At the ωB97M-V//ωB97X-D3(BJ) level, gaseous LaCl2(OiPr) (name: dichloro(isopropoxo)lanthanum) shows an O 2p contribution to the orbital from which the electron is removed in vertical ionisation of 61 %, a C 2p contribution to the orbital from which the electron is removed in vertical ionisation of 15 %, a Cl 3p contribution to the orbital from which the electron is removed in vertical ionisation of 9 %, a H 1s contribution to the orbital from which the electron is removed in vertical ionisation of 8 % and a root-mean-square orbital radius r_rms of the electron removed by vertical ionization of 1.9 Å.
At the ωB97M-V//ωB97X-D3(BJ) level, gaseous B(O)H (name: hydridooxoboron) shows an O 2p contribution to the orbital from which the electron is removed in vertical ionisation of 77 %, a B 2p contribution to the orbital from which the electron is removed in vertical ionisation of 19 % and a root-mean-square orbital radius r_rms of the electron removed by vertical ionization of 0.9 Å.
According to ωB97M-V//ωB97X-D3(BJ), gaseous AcOtBu (name: tert-butyl acetate) has an O 2p contribution to the orbital from which the electron is removed in vertical ionisation of 79 %, a C 2p contribution to the orbital from which the electron is removed in vertical ionisation of 15 % and a root-mean-square orbital radius r_rms of the electron removed by vertical ionization of 1.6 Å.
At the ωB97M-V//ωB97X-D3(BJ) level, gaseous AlH(OMe)2 (name: hydridodimethoxoaluminium) shows an O 2p contribution to the orbital from which the electron is removed in vertical ionisation of 76 %, a H 1s contribution to the orbital from which the electron is removed in vertical ionisation of 15 %, a C 2p contribution to the orbital from which the electron is removed in vertical ionisation of 7 % and a root-mean-square orbital radius r_rms of the electron removed by vertical ionization of 2.1 Å.
According to ωB97M-V//ωB97X-D3(BJ), gaseous MnOF2 (name: difluorooxomanganese) (remark: spin-contaminated) has an O 2p contribution to the orbital from which the electron is removed in vertical ionisation of 75 %, a Mn 3d contribution to the orbital from which the electron is removed in vertical ionisation of 21 % and a root-mean-square orbital radius r_rms of the electron removed by vertical ionization of 1.1 Å.
According to ωB97M-V//ωB97X-D3(BJ), gaseous PO(OMe) (name: methoxooxophosphorus) has an O 2p contribution to the orbital from which the electron is removed in vertical ionisation of 60 %, a P 3s contribution to the orbital from which the electron is removed in vertical ionisation of 18 %, a P 3p contribution to the orbital from which the electron is removed in vertical ionisation of 13 %, a fraction of the vertically ionized orbital outside the occupied free-atom shells of 4 % and a root-mean-square orbital radius r_rms of the electron removed by vertical ionization of 1.5 Å.
According to ωB97M-V//ωB97X-D3(BJ), gaseous EtCOOH (name: propionic acid) has an O 2p contribution to the orbital from which the electron is removed in vertical ionisation of 84 %, a C 2p contribution to the orbital from which the electron is removed in vertical ionisation of 11 % and a root-mean-square orbital radius r_rms of the electron removed by vertical ionization of 1.4 Å.